DFT results

r2SCAN with HSE06 band edges run on Cu2CdSiSe2S2 (C2), interstitial H, in the growth that favours it most finished: formation energy with Fermi level at valence band top (charge +1) = 0.90 eV, formation energy with Fermi level at valence band top (charge -1) = 2.97 eV
r2SCAN with HSE06 band edges run on Tb3CuSnS7 (P63, #173), substitutional Al impurity at the Sn site, in the growth that favours it most (remark: further charges may be stable) finished: formation energy with Fermi level at valence band top (charge +1) = 1.89 eV, formation energy with Fermi level at valence band top (charge 0) = 0.93 eV, formation energy with Fermi level at valence band top (charge -1) = 1.36 eV